formula & system & theory & remark & stable charge across the gap of Si0.5Ge0.5 [e] \\
\hline
Si dangling bond (backed by two Si and one Ge) with added NH2 near the interface of SiO2 on Si0.5Ge0.5(001) strained to Si & at a depth of 0.8 Å in the Si$_{0.5}$Ge$_{0.5}$ from interface 2 & DFT-r2SCAN & one site in one model; shallow levels aren't counted; a lower structure may be missing; its depth differs with its charge & 0.00 \\